Simulation summary

crystal	functional	remark	log10 of an upper bound on the high-pressure rate constant in s⁻¹ (200 °C)	log10 of an upper bound on the high-pressure rate constant in s⁻¹ (300 °C)	log10 of an upper bound on the high-pressure rate constant in s⁻¹ (400 °C)
gas-phase reaction Fe(CO)4(PEt3) → Fe(CO)4 + PEt3	a collision-limit estimate on r²SCAN-D4//PBE0-D3(BJ)	not checked against measurements; a ground state's spin is unsure	-4.4	0.1	3.3
gas-phase reaction BCl2(NHMe) → BCl2 + NHMe	a collision-limit estimate on r²SCAN-D4//PBE0-D3(BJ)	not checked against measurements	-36.9	-27.1	-20.2